| Formula | Symmetry | System | Theory | Result |
|---|---|---|---|---|
| Mg2STe | P3m1, trigonal | under biaxial strain of +2.4% in the (11-20) plane, other dimensions fixed | GGA-PBE | calculated lowest direct band-gap energy E_dir 1.296 eV |
| Si2GeSn | P-4m2, tetragonal | - | GFN1-xTB (tight binding) | lowest optical phonon frequency at Γ (imaginary shown as negative) 38.73 1/cm |
| AlAuS2 | P4/mmm, tetragonal | - | GGA-PBEsol | density of states within about 0.4 eV of the Fermi energy 0.322 states/eV per atom |
| CsAlO2 | Fd-3m | - | LDA | calculated lowest direct band-gap energy E_dir 4.113 eV |